Calculated properties

Within r²SCAN, cleavage through a sheet of Rh on Ru sites in the (0001) plane of hexagonal Ru in P6_3/mmc (Rh areal density 3.95 nm⁻², i.e. 1 per 4 in-plane primitive cells, uncharged cell, interlayer spacing 2.13 Å at the cut) (remark: not checked against measurements) is found to have a change in work of separation per Rh solute atom vs. the undoped crystal, without surface relaxation of -0.42 eV, a maximum traction under rigid separation of 38.2 GPa and a relative change in peak traction with respect to the pure crystal of -3.5 %.